First-principles data

AM05 run on In4NPAs2 [P1], Cm configuration, 54% heteroatomic pairs finished: E − E(Cm order, 46% unlike pairs) = -17.91 meV per atom
DFT (PBE) run on Hg4S2SeTe [P1], Cm order with 54% unlike pairs finished: E − E(Cm order, 46% unlike pairs) = -8.825 meV per atom
PET-MAD-S 1.6 (machine-learned potential) run on InGaAl2Sb4 [P1], P1 configuration, 50% heteroatomic pairs finished: E − E(Cm order, 46% unlike pairs) = 1.081 meV per atom
DFT (PBEsol) run on CdHgZn2S4 [P1], Cm configuration, 54% heteroatomic pairs finished: E − E(Cm order, 46% unlike pairs) = -21.23 meV per atom